Simulation summary

Task: estimate the r2SCAN meta-GGA result for Tl3O(BrO4) (space group P2_1, no. 4).
Answer: density 6.50 g/cm^3 and cohesion energy 2.62 eV atom⁻¹

Q: What does r2SCAN+rVV10 give for CsPt5IrTe2S10 (space group P2/m)?
A: The density is 5.74 g/cm^3, the ΔE vs. competing phases is 48 meV atom⁻¹ and the cohesion energy is 4.42 eV atom⁻¹.

Q: What does r2SCAN+rVV10 give for Sb3AsS4Br4 (space group P1)?
A: The density is 4.61 g/cm^3, the ΔE vs. competing phases is 5 meV atom⁻¹ and the cohesion energy is 2.92 eV atom⁻¹.

Q: What does r2SCAN meta-GGA give for IrPd14Ge5Te6 (space group Cm, no. 8)?
A: The density is 9.25 g/cm^3, the ΔE vs. competing phases is 67 meV atom⁻¹, the cohesion energy is 4.14 eV atom⁻¹ and the density of states at the Fermi level is 0.46 per eV per atom.

Task: estimate the r2SCAN meta-GGA result for thallium tantalum oxide (TlTaO3) (space group Pm-3m, no. 221).
Answer: density 10.88 g/cm^3, ΔE vs. competing phases 98 meV atom⁻¹ and cohesion energy 6.09 eV atom⁻¹

Q: What does r2SCAN meta-GGA give for Hf2Nb2Ge2C3 (space group P-3m1, no. 164)?
A: The density is 9.56 g/cm^3, the cohesion energy is 6.89 eV atom⁻¹ and the density of states at the Fermi level is 0.35 per eV per atom.

Q: What does r2SCAN+rVV10 give for Ba2PbGe2O7 (space group P-1, no. 2)?
A: The density is 5.80 g/cm^3, the ΔE vs. competing phases is 75 meV atom⁻¹ and the cohesion energy is 5.23 eV atom⁻¹.

Task: estimate the r2SCAN+rVV10 result for lead selenate (PbSeO4) (space group I4_1/amd, no. 141).
Answer: density 6.15 g/cm^3, ΔE vs. competing phases 49 meV atom⁻¹ and cohesion energy 3.91 eV atom⁻¹
When PbSeO4 (P21/c) is measured, the density is 6.37 g/cm³ (293 K).

Task: estimate the r2SCAN meta-GGA result for magnesium molybdenum nitride (MgMoN2) (space group R3m, no. 160).
Answer: density 6.36 g/cm^3, ΔE vs. competing phases 14 meV atom⁻¹ and cohesion energy 5.28 eV atom⁻¹

Task: estimate the r2SCAN meta-GGA result for MgNi2Ga intermetallic (space group Fm-3m, no. 225).
Answer: density 7.01 g/cm^3, ΔE vs. competing phases 41 meV atom⁻¹, cohesion energy 3.77 eV atom⁻¹ and density of states at the Fermi level 0.56 per eV per atom

Task: estimate the r2SCAN meta-GGA result for terbium thorium selenide (Tb6ThSe8) (space group Cmcm, no. 63).
Answer: density 8.03 g/cm^3, ΔE vs. competing phases 50 meV atom⁻¹ and density of states at the Fermi level 0.52 per eV per atom

Q: What does r2SCAN+rVV10 give for tellurium dioxide (TeO2) (space group C2/c, no. 15)?
A: The density is 5.77 g/cm^3 and the cohesion energy is 3.84 eV atom⁻¹.
In the lab, TeO2 (P41212) shows a cohesive energy of 241.8 kcal/mol. In the lab, TeO2 (phase not stated) shows a density of 5.91 g/cm³ (one of two forms listed, form not named).

Q: What does r2SCAN meta-GGA give for V4Ge2C3 (space group P63/mmc)?
A: The density is 6.35 g/cm^3, the cohesion energy is 5.92 eV atom⁻¹ and the density of states at the Fermi level is 0.59 per eV per atom.

Q: What does r2SCAN+rVV10 give for CdInAlGeN4 (space group Pc, no. 7)?
A: The density is 6.20 g/cm^3, the ΔE vs. competing phases is -1 meV atom⁻¹ and the cohesion energy is 4.41 eV atom⁻¹.

Task: estimate the r2SCAN+U result for cerium niobate (CeNbO4) (space group I4_1/a, no. 88).
Answer: density 5.94 g/cm^3 and ΔE vs. competing phases -77 meV atom⁻¹

Q: What does DFT-LDA give for TaNiPd2 intermetallic (space group I4/mmm, no. 139)?
A: The density is 13.76 g/cm^3, the ΔE vs. competing phases is 34 meV atom⁻¹ and the density of states at the Fermi level is 0.37 per eV per atom.

Q: What does r2SCAN meta-GGA give for K8Zn4Ge4O15 (space group P2_1, no. 4)?
A: The density is 3.85 g/cm^3, the ΔE vs. competing phases is 11 meV atom⁻¹ and the cohesion energy is 4.11 eV atom⁻¹.

Task: estimate the r2SCAN meta-GGA result for Hf8Pd9Sn7 intermetallic (space group F-43m, no. 216).
Answer: density 10.62 g/cm^3, cohesion energy 5.29 eV atom⁻¹ and density of states at the Fermi level 0.231 per eV per atom

Q: What does r2SCAN meta-GGA give for La2O2(O2) (space group C2/m, no. 12)?
A: The density is 6.10 g/cm^3, the ΔE vs. competing phases is -67 meV atom⁻¹ and the cohesion energy is 6.35 eV atom⁻¹.

Task: estimate the r2SCAN meta-GGA result for ordered RhIn0.5Ga0.5 (space group Fm-3m, no. 225).
Answer: density 10.77 g/cm^3, ΔE vs. competing phases 68 meV atom⁻¹, cohesion energy 4.59 eV atom⁻¹ and density of states at the Fermi level 0.50 per eV per atom

Task: estimate the r2SCAN+rVV10 result for GaSn2Bi intermetallic (space group I-42d, no. 122).
Answer: density 6.44 g/cm^3, ΔE vs. competing phases 52 meV atom⁻¹, cohesion energy 3.08 eV atom⁻¹ and density of states at the Fermi level 0.09 per eV per atom

Q: What does r2SCAN meta-GGA give for LiBaMgAlGeN4 (space group I-4, no. 82)?
A: The density is 4.66 g/cm^3, the ΔE vs. competing phases is 4 meV atom⁻¹ and the cohesion energy is 4.49 eV atom⁻¹.

Q: What does r2SCANh give for Zn16PbSn15As8P24 (space group P1, no. 1)?
A: The density is 4.89 g/cm^3.

Task: estimate the r2SCAN meta-GGA result for RhPdGa2 intermetallic (space group P4/mmm, no. 123).
Answer: density 10.30 g/cm^3, ΔE vs. competing phases 82 meV atom⁻¹, cohesion energy 4.40 eV atom⁻¹ and density of states at the Fermi level 0.47 per eV per atom

Task: estimate the r2SCAN meta-GGA result for strontium hafnium nitride (SrHf3N4) (space group R-3m, no. 166).
Answer: density 10.99 g/cm^3, ΔE vs. competing phases 15 meV atom⁻¹, cohesion energy 6.76 eV atom⁻¹ and density of states at the Fermi level 0.20 per eV per atom

Task: estimate the r2SCAN meta-GGA result for Sc3Mn18Sn19 intermetallic (space group C2/m, no. 12).
Answer: density 7.32 g/cm^3, ΔE vs. competing phases 32 meV atom⁻¹, cohesion energy 3.42 eV atom⁻¹ and density of states at the Fermi level 0.62 per eV per atom

Q: What does r2SCAN+rVV10 give for Ba3GeO (space group P4_2/nmc, no. 137)?
A: The density is 5.46 g/cm^3, the ΔE vs. competing phases is 6 meV atom⁻¹ and the cohesion energy is 4.27 eV atom⁻¹.

Q: What does r2SCAN meta-GGA give for LuV18Te23Se10S3 (space group Pm, no. 6)?
A: The density is 5.98 g/cm^3, the ΔE vs. competing phases is 112 meV atom⁻¹, the cohesion energy is 3.85 eV atom⁻¹ and the density of states at the Fermi level is 0.37 per eV per atom.

Q: What does r2SCAN meta-GGA give for manganese disilicide (MnSi2) (space group Fddd, no. 70)?
A: The density is 5.29 g/cm^3, the cohesion energy is 4.30 eV atom⁻¹ and the density of states at the Fermi level is 0.142 per eV per atom.
Experiment gives MnSi2 (tetragonal) a density of 5.24 g/cm³.

Task: estimate the r2SCAN meta-GGA result for lanthanum magnesium titanate (La2MgTiO6) (space group P2_1/c, no. 14).
Answer: density 6.06 g/cm^3, ΔE vs. competing phases -29 meV atom⁻¹ and cohesion energy 6.70 eV atom⁻¹

Task: estimate the r2SCAN+rVV10 result for NaCaO(OH) (space group P2_1, no. 4).
Answer: density 2.87 g/cm^3 and cohesion energy 4.45 eV atom⁻¹

Q: What does r2SCAN meta-GGA give for Ti9N7 (space group P-1)?
A: The density is 5.17 g/cm^3, the ΔE vs. competing phases is 13 meV atom⁻¹, the cohesion energy is 6.52 eV atom⁻¹ and the density of states at the Fermi level is 0.46 per eV per atom.